Simulation summary

At the HISS level, a Ga dangling bond (backed by three N) with added OH near the interface of Al2SiO5 on GaN(0001) (at a depth of 0.8 Å in GaN, measured from interface 1 between its Ga face (0001) and Al2SiO5) (remark: one site in one model; the site was built around H, so may be tight; a lower structure may be missing; the passivant also bonds to other atoms; not checked against measurements) shows a passivation reaction energy (negative if exothermic) exchanging atoms with O2 molecules and H2 molecules (Fermi level at mid-gap of GaN) of -2.70 eV and a passivation reaction energy (negative if exothermic) from H2O, releasing 1/2 H2 (Fermi level at mid-gap of GaN) of 0.06 eV. At the harmonic transition-state theory on r2SCAN+rVV10//rev-vdW-DF2 level, the reaction cyclo[CH(O)CH2CH2CHCHCH2CH2CH]* + O* → cyclo[CCH2CH2CH(O)CHCH2CH2CH]* + OH* on Ru(0001) (remark: the same calculation in rev-vdW-DF2 missed its lab check on barriers) shows a log10 of the forward reaction rate per site in s⁻¹ at unit coverages and 200 °C of 0.3, a log10 of the forward reaction rate per site in s⁻¹ at unit coverages and 300 °C of 2.6, a log10 of the forward reaction rate per site in s⁻¹ at unit coverages and 400 °C of 4.2 and a lg(k_rev/s⁻¹) at 300 °C, site-normalised, unit coverages of 4.6. According to ωB97X-D3(BJ), gaseous ZnMe(SMe) (name: (methanethiolato)(methyl)zinc) has a central atom–ligand distance d(Zn–C) of 1.936 Å, an internuclear separation R(Zn–S) of 2.166 Å and a C–Zn–S interatomic angle of 180 deg. At the PBEsol ΔSCF on r2SCAN+rVV10 geometries level, an O atom (in CO2; bonded to C) of reacted CO2 (inserted into a surface Si-O bond) on amorphous SiO2 bearing 4.1 OH groups per square nanometer (areal coverage of 0.69 per square nanometer) (remark: its lab check passed, but had no case like this; one small patch, and a learned potential made the glass; the surface is metastable, as it has a lower form; other products may be lower) shows a BE(O 1s) relative to E_vac of the surface prior to adsorption (single-line experimental calibration) of 538.38 eV and an O 1s chemical shift referenced to the substrate's own O 1s line of 0.22 eV. At the PBEsol level, the band of the Ge-H stretch of GeH bonded to Ge and two Si (one mode per cell) at the reacting site after the step H2O(g) → OH* + H* (at the two atoms of one dimer (bare Ge and bare Ge)) on otherwise hydrogen-saturated 2×1 silicon (001) surface (slab model with a cell area of 2.4 nm²) (remark: the product may have lower forms) shows an ω_harm of 2012 cm^-1. According to r2SCAN, interstitial hydrogen (H_i) diffusion in α-Al2O3 (path: the lowest for long-range travel, charge -1) (remark: not checked against measurements) has an Em of 1.44 eV, a pressure derivative of the migration barrier, dE_m/dP of 2.2 Å3, a strain derivative of the migration barrier for biaxial strain in the (001) plane (tensile positive) of 13 meV/%, a lowest (signed) strain coefficient of the migration energy among orientations, under uniaxial tension along [100] of -114 meV/% and a maximum strain derivative of the migration barrier over orientations, uniaxial stress along [100] (tensile strain positive) of 64 meV/%. At the PBE0-D3(BJ)//ωB97X-D3(BJ) level, the gas-phase ion-pair formation e⁻ + InMe2(CH2Ph) → InMe2⁺ + CH2Ph⁻ + e⁻ (remark: not checked against measurements) shows a thermochemical threshold Eth(0 K) of 7.13 eV. At the DD-r2SCAN level, a vacancy of Hf in monoclinic HfO2 (P21/c) (net spin 1 μB at charge -3 and 0 μB at charge -4) (remark: one charge is never the lowest (negative U); such values missed their lab check) shows a structural relaxation energy of the q = -3 state from the atomic positions of the q = -4 state of 1.43 eV, a mean number of phonons emitted (Huang–Rhys factor) on relaxing in charge state -3 from the charge -4 geometry of 42, an effective phonon frequency ħΩ for charge state -3 in the -3/-4 configuration coordinate diagram of 29 meV, a structural relaxation energy of the q = -4 state from the atomic positions of the q = -3 state of 1.69 eV, a mean number of phonons emitted (Huang–Rhys factor) on relaxing in charge state -4 from the charge -3 geometry of 49 and an effective phonon frequency ħΩ for charge state -4 in the -3/-4 configuration coordinate diagram of 31 meV. At the PBEsol at r2SCAN's lattice level, hydrogen in an interstitial position in GaN (charge -1, C3v symmetry, local vibrational mode: the 2nd highest of 2) shows a harmonic vibrational wavenumber of 1195 cm^-1. According to r2SCAN, Ti_Ni at the Σ3 (112)[1-10] STGB in CsCl-type NiAl (solute concentration at the boundary of 1 atom/0.80 nm²) (remark: not checked against measurements) has a Rice-Wang embrittlement energy per solute atom, signed negative for embrittlers and positive for cohesion enhancers, solute at its lowest-energy site on either fracture surface of -0.60 eV, a change in work of separation per unit area (solute at its most stable site on either fracture surface) of -0.12 J/m2 and a ΔE_seg,surf vs substitutional site in bulk NiAl, most stable site on either fracture surface, negative if bound of -1.26 eV. At the CCSD(T)//ωB97X-D3(BJ) level, gaseous ZrClBr (name: bromochlorozirconium) (remark: not checked against measurements; a ground state's spin is unsure) shows an adiabatic EA of 1.62 eV and a vertical detachment energy (VDE) of the anion of 1.64 eV. According to LAK on r2SCAN geometries, a Zn atom (bonded to 4 O; to 3 O without the defect; 3.80 Å from the defect) at an O vacancy holding two H (charge 0; as two H on metals; the missing O was bonded to 1 In, 1 Ga and 1 Zn; nearest metals Ga at 1.7 Å, Zn at 1.8 Å, In at 2.7 Å, Zn at 2.8 Å and In at 3.5 Å) in low-density a-InGaZnO4 model with ρ = 5.24 g·cm⁻³ (remark: such values missed their lab check; a learned potential made the glass) has a C_Q(⁶⁷Zn) of 24.6 MHz. At the r2SCAN level, interstitial O near the interface of amorphous Al2O3 on amorphous InGaZnO4 (2.3 Å into the amorphous InGaZnO4 from interface 1, bonded to 2 O at charge +2, bonded to 2 Ga + 1 Zn at charge -2) (remark: one site in one model; a metastable level in HSE06; the glass itself may hold the carrier; the defect moves or rebonds away from this site; not converged with the cell's size; the same calculation in HSE06 missed its lab check) shows a (0/-1) charge transition level above the a-InGaZnO4 VBM of 0.79 eV. At the PBE0-D3(BJ)//ωB97X-D3(BJ) level, the gas-phase dissociative ionization e⁻ + Si(O)H(OH) → Si(O)H⁺ (rearranged) + OH + 2 e⁻ (remark: not checked against measurements) shows a thermochemical threshold Eth(0 K) of 11.61 eV. At the optB88-vdW//r2SCAN+rVV10 level, tricarbonyl(trimethylenemethane)ruthenium adsorbed on a full inhibitor layer of 3-hexyne (bound by hexyne → C6H9* + ½ H2; 2.8 per nm²) on bare (100) face of TiN (1.78 nm² periodic slab model) (remark: not checked against measurements; its electronic state is in doubt) shows an energy of molecular adsorption, with negative values meaning bound of -0.66 eV. According to optB88-vdW//PBE0-D3(BJ), the gas-phase reaction Ti(N(CH3)2)2Cl2 → Ti(CH3NCH2)Cl2 + HN(CH3)2 (remark: not checked against measurements) has a ΔHr(T = 298 K) of 226.0 kJ mol⁻¹. According to HSE06 on r2SCAN geometries, a Ga atom (bonded to 5 O at 1.87 to 2.06 Å) in amorphous phase of In-Ga-Zn-O with 1:4:1 cation stoichiometry (pristine, quenched model 2) (remark: such values missed their lab check; a learned potential made the glass) has a NQCC C_Q for Ga-71 of 11.4 MHz. According to PBEsol ΔSCF on r2SCAN+rVV10 geometries, a Nb atom (in Cl3Nb; bonded to 3 Cl, and to 2 Ru and 2 Al of the surface) of reacted NbCl5 (split into Cl3Nb (on Al and Ru) and 2 × Cl (on Al and Ru)) on bare (110) face of RuAl (areal coverage of 1.00 per square nanometer) (remark: not checked against measurements; other products may be lower; less sure for a transition metal in a compound) has an EB(Nb 3d5/2) + Φ(adsorbate-free surface) − EB(Nb 3d5/2 of Nb bonded to 5 Cl in gas-phase NbCl5) of -5.03 eV. According to r2SCAN-D4//ωB97X-D3(BJ), the gas-phase dissociation GeEtCl3 → GeCl3 + C2H5 (remark: not checked against measurements) has a 0 K bond dissociation energy of 2.93 eV. According to harmonic transition-state theory on r2SCAN+rVV10//rev-vdW-DF2, the I-transfer step from adsorbed AlH2I to the Mo(110) surface, AlH2I* → AlH2* + I* (remark: the same calculation in rev-vdW-DF2 missed its lab check on barriers; a bond is so stretched that an adsorbate may be little more than its pieces) has a log10 of the forward rate constant in s⁻¹ at 200 °C of 11.9, a log10 of the forward rate constant in s⁻¹ at 300 °C of 12.0 and a log10 of the forward rate constant in s⁻¹ at 400 °C of 12.0. According to harmonic transition-state theory on RPBE//rev-vdW-DF2, the formation of SiI2* and dmap* from SiI2OCH(CH2N(CH3)2)(CH3)* on the Si-terminated (111) facet of NiSi2 (dmap: 1-dimethylamino-2-propoxide) (remark: the saddle has no imaginary mode on a rigid slab; a reactant or product has no intact minimum) has a log10 of the forward rate constant in s⁻¹ at 200 °C of 5.3, a log10 of the forward rate constant in s⁻¹ at 300 °C of 6.6 and a log10 of the forward rate constant in s⁻¹ at 400 °C of 7.5. At the r2SCAN + spin-orbit coupling + Boltzmann transport with a constant mean free path level, Sr4In2N (#141) (structure optimized with r2SCAN) (remark: not checked against measurements) shows a transverse Lorentz-force magnetoresistance Δρ/ρ (mean over three axes, B × MFP = 100 T nm) of 3.0 %, a transverse Lorentz-force magnetoresistance Δρ/ρ (mean over three axes, B × MFP = 1000 T nm) of 91 %, an ordinary (orbital) longitudinal magnetoresistance averaged over three axes at a field–mean-free-path product of 100 T nm of 0.40 % and an ordinary (orbital) longitudinal magnetoresistance averaged over three axes at a field–mean-free-path product of 1000 T nm of 4.3 %. At the PBE0-D3(BJ)//ωB97X-D3(BJ) level, the gas-phase DEA reaction GeCl2I2 + e⁻ → GeCl2I⁻ + I (remark: not checked against measurements) shows a thermochemical threshold Eth(0 K) of -1.30 eV. At the r2SCAN level, a missing hafnium atom complexed with a missing oxygen atom in HfSiO4 (#141) (ground-state configuration in each charge state) (remark: not checked against measurements) shows a (−2/0) defect level above the top of the valence band of 0.79 eV, a pressure derivative of the (0/-2) level position above the valence-band maximum of 12 meV/GPa and a pressure derivative of the (0/-2) level depth below the conduction-band minimum of 13 meV/GPa.